Crystal	Symmetry	Theory	Calculated direct gap Eg^dir [eV]
palladium thiophosphate (Pd3P2S8)	P-3m1, #164	r2SCAN+rVV10	1.83